Simulation summary

formula & symmetry & case & method & remark & result \\
\hline
SnGeO4 & Pmn21 & - & mBJ & - & calculated widest gap near the Fermi level 2.435 eV; calculated gap between filled and empty levels 2.435 eV \\
Hf6NiSb2 & P31m & neutral Hf vacancy (14-fold site), 27-atom cell & PBE & - & largest shift of a host atom 0.164 Å \\
Ti4Si3Ge & Fmmm & Al substituting for Ge (Al_Ge), 1 in 4 & r2SCAN & - & density of states within about 0.4 eV of the Fermi level 0.550 states/eV per atom \\
L10-ordered GaMn(110) surface & - & 5.8 Å film & r2SCAN & - & calculated band gap 0.00 eV \\
beta-GaAlO3(100) surface & - & 17.7 Å film & HSE06@PBE & - & ionization energy 8.42 eV \\
WCs4SeO6 & P3 & neutral Cs monovacancy (V_Cs) (site 4 of 4), 36-atom cell & LDA & doubtful & mean outward shift of the defect site's first shell of neighbours 0.237 Å \\
bismuth ruthenate & I41/amd & neutral antisite Bi on the Ru sublattice (Bi_Ru), 44-atom cell, from the pure elements & LDA & doubtful & defect formation energy 1.25 eV \\
AlLaLi2 & Fm-3m & neutral La monovacancy (V_La), 32-atom cell, from the pure elements & r2SCAN & doubtful: it includes the strain energy of another functional's geometry & defect formation energy 1.33 eV \\